crystal; space group; system; measured; functional; remark; result
GaAlPSb; Pmm2; -; -; DFT (PBEsol); -; "polycrystalline transverse sound velocity 2.956 km/s; elastic-constant Debye temperature T_D 337.9 K"
GaYN2; #156; -; -; MACE-MPA-0 (machine-learned potential); -; ΔE_f -0.77 eV/atom
KLaSn2O6; P4/mmm; -; -; PBE+D3; doubtful; hole effective mass (harmonic mean over directions) 2.440 mₑ
ordered AlSe0.5S0.5; -; nanosheet, under an in-plane biaxial strain of +1%; -; DFT (PBEsol); -; hole effective mass (harmonic mean over directions) 2.572 mₑ
HfZr3O8; Pmm2; +2% biaxial strain in the (010) plane; -; DFT (PBEsol); -; "strain energy E_s 8.200 meV per atom; average in-plane stress (tensile positive) 5.515 GPa"
caustic soda (NaOH); #57; -; -; RPBE; -; hole effective mass (harmonic mean over directions) 1.624 mₑ
hcp metallic silver; -; -; -; PET-OMat-S (machine-learned potential); without LO-TO splitting; highest phonon wavenumber at q = 0 (without LO–TO splitting) 158 cm-1
MgTe3; #113; -; -; DFT (PBE); -; ΔE_f -0.25 eV/atom
GeBi2Sb2Se7; #156; +3% shear, axes [1-100] and [0001]; -; rev-vdW-DF2; -; "strain energy E_s 2.304 meV per atom; shearing stress 0.933 GPa"
ScB3N4; #25; -; -; PBE+D3(BJ); -; electronic DOS in a window of about ±0.2 eV centered on the Fermi energy 0.119 states/eV per atom
ordered In0.25Ga0.25Al0.5N; #156; +1% strain along [1-100], no Poisson relaxation; -; DFT (PBEsol); -; "average nearest-neighbor distance 1.933 Å; distance from nitrogen to the closest atom in its first coordination shell 1.874 Å; longest center-to-vertex distance in the N coordination polyhedron 2.187 Å"
Ca3ZnO4; Imm2; -; -; DFT (PBEsol); doubtful: it includes the strain energy of another functional's geometry; ΔE_f -2.52 eV/atom
AlInScN3; #156; +5.4% shear, axes [1-100] and [0001]; -; HSEsol; -; calculated E_gap 1.90 eV
lanthanum scandium oxide (LaScO3); #11; -; -; RPBE; doubtful; hole effective mass (harmonic mean over directions) 2.198 mₑ
Hf3SiO8; #148; -; -; DFT (PBE); -; calculated smallest valence-to-conduction band gap at the same k-point 4.169 eV
ordered In0.4Ga0.2Al0.4Sb; #160; -; -; PBE+D3; without LO-TO splitting; highest phonon wavenumber at q = 0 (without LO–TO splitting) 319 cm-1
lead titanium oxide (PbTiO3); #160; -; PbTiO3 (P4mm): static permittivity 200 (ceramic, approximate); DFT (PBE); -; static relative permittivity 149.0
BiTe; P-3m1; +1.6% biaxial strain in the (0001) plane; -; GFN1-xTB (tight binding); -; "strain energy E_s 2.403 meV per atom; average in-plane stress (tensile positive) 0.774 GPa"
ordered CdS0.5Se0.5; #123; -; -; PET-OMAD-S (machine-learned potential); -; ΔE_f -0.49 eV/atom
B20 iron monosilicide; -; -; -; PET-OMat-S+D3(BJ) (machine-learned potential); -; atomic volume 10.7 Å^3/atom
GeSi5C5Sn; #156; -2.4% isotropic strain within the (0001) plane; -; GFN1-xTB (tight binding); -; calculated E_gap 0.00 eV
GaSc3As4; #156; -; -; DFT (PBEsol); -; ΔE_f -0.78 eV/atom
Cu3Co3Mg2C2; #115; fixed Mg2Co3Pt3C2 cell; -; DFT (PBEsol); -; calculated E_gap 0.00 eV
Ba3Sc2O5F2; I4/mmm; -; -; LAK; -; calculated E_gap 4.19 eV